Calculated properties

Ni/Si-terminated NiSi(111) with adsorbed SiH3N(CH3)2 by rev-vdW-DF2 (remark: some starts fell apart, so it may be short-lived) → zero-point energy change on adsorption 0.07 eV, net Bader charge on the adsorbate -0.05 e, work function change on adsorption (one adsorbate per 1.16 nm²) -1.16 eV, highest harmonic wavenumber of the adsorbate 3015 cm-1
Al/Sc-terminated Al3Sc(111) with adsorbed AlI3 by rev-vdW-DF2 → zero-point energy change on adsorption 0 eV, net Bader charge on the adsorbate -0.93 e, work function change on adsorption (one adsorbate per 1.16 nm²) 0.19 eV, highest harmonic wavenumber of the adsorbate 284 cm-1
C6H6 adsorbate on Mo(110) by rev-vdW-DF2 → zero-point energy change on adsorption -0.1 eV, net Bader charge on the adsorbate -0.90 e, work function change on adsorption (one adsorbate per 1.12 nm²) -0.67 eV, highest harmonic wavenumber of the adsorbate 3073 cm-1
MoO2* on the Si-terminated hexagonal MoSi2(10-11) surface by rev-vdW-DF2 → zero-point energy change on adsorption 0.06 eV, net Bader charge on the adsorbate -1.82 e, work function change on adsorption (one adsorbate per 1.07 nm²) -0.07 eV, highest harmonic wavenumber of the adsorbate 625 cm-1
cyclic adsorbate cyclo[CH(CH2CH3)CH2CH2CH2CH2CH2] on a Ru(10-11) slab by rev-vdW-DF2 → zero-point energy change on adsorption -0.1 eV, net Bader charge on the adsorbate 0.03 e, work function change on adsorption (one adsorbate per 0.93 nm²) -0.99 eV, highest harmonic wavenumber of the adsorbate 3023 cm-1
Al/Ni-terminated NiAl(110) with adsorbed Al(CH2CHCH2)Cl2 by rev-vdW-DF2 → zero-point energy change on adsorption 0.02 eV, net Bader charge on the adsorbate -0.26 e, work function change on adsorption (one adsorbate per 0.94 nm²) -0.22 eV, highest harmonic wavenumber of the adsorbate 3108 cm-1
CH3 adsorbate on Rh(211) by rev-vdW-DF2 → zero-point energy change on adsorption 0.11 eV, net Bader charge on the adsorbate -0.17 e, work function change on adsorption (one adsorbate per 1.07 nm²) -0.23 eV, highest harmonic wavenumber of the adsorbate 3018 cm-1
Hhfac adsorbed on Al-terminated θ-CuAl2(001), Hhfac: hexafluoroacetylacetone (enol) by rev-vdW-DF2 → zero-point energy change on adsorption -0.06 eV, net Bader charge on the adsorbate -3.23 e, work function change on adsorption (one adsorbate per 1.83 nm²) 0.45 eV, highest harmonic wavenumber of the adsorbate 3447 cm-1
Al/Ir-terminated IrAl(110) with adsorbed AlH(CH3)F by rev-vdW-DF2 (remark: a bond is so stretched that an adsorbate may be little more than its pieces) → zero-point energy change on adsorption 0.04 eV, net Bader charge on the adsorbate 0.32 e, work function change on adsorption (one adsorbate per 1.02 nm²) -0.15 eV, highest harmonic wavenumber of the adsorbate 3012 cm-1
N/Ti-terminated TiN(100) with adsorbed H2 by rev-vdW-DF2 → zero-point energy change on adsorption 0.09 eV, net Bader charge on the adsorbate -0.02 e, work function change on adsorption (one adsorbate per 1.07 nm²) -0.12 eV, highest harmonic wavenumber of the adsorbate 4080 cm-1
Al(CH3)I2 adsorbate on Cu(111) by rev-vdW-DF2 → zero-point energy change on adsorption 0 eV, net Bader charge on the adsorbate 0.24 e, work function change on adsorption (one adsorbate per 0.9 nm²) -0.43 eV, highest harmonic wavenumber of the adsorbate 3026 cm-1
Al(CH3)3 adsorbate on Ni(111) by rev-vdW-DF2 (remark: some starts fell apart, so it may be short-lived) → zero-point energy change on adsorption 0.01 eV, net Bader charge on the adsorbate 0.51 e, work function change on adsorption (one adsorbate per 0.85 nm²) -0.81 eV, highest harmonic wavenumber of the adsorbate 3012 cm-1
SiCl4 adsorbed on Si-terminated NbSi2(10-12) by rev-vdW-DF2 → zero-point energy change on adsorption 0.02 eV, net Bader charge on the adsorbate -0.05 e, work function change on adsorption (one adsorbate per 1.53 nm²) -0.09 eV, highest harmonic wavenumber of the adsorbate 594 cm-1
cyclo[C(CH2CH3)(SiI3)CHCHCHCH] ring on the Ru/Si termination of CsCl-type RuSi(110) by rev-vdW-DF2 → zero-point energy change on adsorption 0.01 eV, net Bader charge on the adsorbate 0.13 e, work function change on adsorption (one adsorbate per 1.7 nm²) -0.82 eV, highest harmonic wavenumber of the adsorbate 3133 cm-1
SiI3OC(CH3)(CHC(CH3)(O)) on NiSi2(111) terminated by silicon by rev-vdW-DF2 (remark: a lower, chelated state may have been missed) → zero-point energy change on adsorption 0 eV, net Bader charge on the adsorbate -1.35 e, work function change on adsorption (one adsorbate per 1.54 nm²) -0.20 eV, highest harmonic wavenumber of the adsorbate 3078 cm-1
HN(CH3)2 adsorbate on TaSi2(10-12), Si-terminated by rev-vdW-DF2 → zero-point energy change on adsorption 0.08 eV, net Bader charge on the adsorbate 0.02 e, work function change on adsorption (one adsorbate per 1.53 nm²) -0.90 eV, highest harmonic wavenumber of the adsorbate 3299 cm-1